crystal & space group & theory & result \\
\hline
Ba$_{2}$Cu$_{5}$Ga$_{4}$ & Fmmm, #69 & DFT (r2SCAN) & mean Bader charge on barium atoms 1.22 e; mean Bader charge on copper atoms -0.36 e; mean Bader charge on gallium atoms -0.17 e \\
BaCoCm$_{2}$O$_{5}$ & Immm, #71 & r²SCAN+U & mean Bader charge on barium atoms 1.55 e; mean Bader charge on cobalt atoms 1.32 e; average QTAIM charge on Cm 2.02 e; mean Bader charge on oxygen atoms -1.38 e \\
Rb$_{3}$NbF$_{7}$ & Cm, #8 & DFT (r2SCAN) & mean Bader charge on rubidium atoms 0.92 e; mean Bader charge on niobium atoms 2.71 e; mean Bader charge on fluorine atoms -0.78 e \\
Rh3IrPt4 & I4/mmm & DFT (r2SCAN) & mean Bader charge on rhodium atoms 0.19 e; mean Bader charge on iridium atoms 0.06 e; mean Bader charge on platinum atoms -0.16 e \\
Ti$_{2}$Zn$_{2}$Sn & Cmmm, #65 & DFT (r2SCAN) & mean Bader charge on titanium atoms 1.04 e; mean Bader charge on zinc atoms -0.61 e; mean Bader charge on tin atoms -0.85 e \\
LaMnAl$_{11}$O$_{19}$ & P6$_{3}$mc, #186 & r²SCAN+U & mean Bader charge on lanthanum atoms 2.20 e; mean Bader charge on manganese atoms 1.49 e; mean Bader charge on aluminum atoms 2.58 e; mean Bader charge on oxygen atoms -1.69 e \\
NiRuZnGe & Pmmm & DFT (r2SCAN) & mean Bader charge on nickel atoms -0.15 e; mean Bader charge on ruthenium atoms -0.48 e; mean Bader charge on zinc atoms 0.43 e; mean Bader charge on germanium atoms 0.20 e \\
Hf4NiPd & P4/mcc & DFT (r2SCAN) & mean Bader charge on hafnium atoms 0.82 e; mean Bader charge on nickel atoms -1.71 e; mean Bader charge on palladium atoms -1.56 e \\
Y$_{2}$Ir$_{3}$CuGa$_{4}$ & P-4m2, #115 & DFT (r2SCAN) & mean Bader charge on yttrium atoms 1.83 e; mean Bader charge on iridium atoms -1.58 e; mean Bader charge on copper atoms -0.12 e; mean Bader charge on gallium atoms 0.30 e \\
Ag$_{2}$HgIBr$_{3}$ & Cm, #8 & r²SCAN+rVV10 & mean Bader charge on silver atoms 0.49 e; mean Bader charge on mercury atoms 0.64 e; mean Bader charge on iodine atoms -0.19 e; mean Bader charge on bromine atoms -0.48 e \\
Rb$_{2}$TlNpBr$_{6}$ & P2$_{1}$/c, #14 & r²SCAN+U & mean Bader charge on rubidium atoms 0.87 e; mean Bader charge on thallium atoms 0.70 e; mean Bader charge on neptunium atoms 1.99 e; mean Bader charge on bromine atoms -0.74 e \\
C$_{14}$H$_{14}$MnN$_{10}$ & P-1, #2 & r²SCAN+rVV10 & mean Bader charge on manganese atoms 1.53 e; mean Bader charge on carbon atoms 0.24 e; mean Bader charge on nitrogen atoms -0.60 e; mean Bader charge on hydrogen atoms 0.08 e \\
CaNi$_{4}$In$_{6}$ & I-42m, #121 & DFT (r2SCAN) & mean Bader charge on calcium atoms 1.36 e; mean Bader charge on nickel atoms -0.55 e; mean Bader charge on indium atoms 0.14 e \\
CoF2 & Fm-3m & r²SCAN+U & mean Bader charge on cobalt atoms 1.57 e; mean Bader charge on fluorine atoms -0.78 e \\
Sr2LuRuO6 & P21/c & DFT (r2SCAN) & mean Bader charge on strontium atoms 1.62 e; mean Bader charge on lutetium atoms 2.16 e; mean Bader charge on ruthenium atoms 2.15 e; mean Bader charge on oxygen atoms -1.26 e \\
Pd$_{2}$Pt$_{6}$Zn & P4$_{2}$/mnm, #136 & DFT (r2SCAN) & mean Bader charge on palladium atoms 0.07 e; mean Bader charge on platinum atoms -0.15 e; mean Bader charge on zinc atoms 0.77 e \\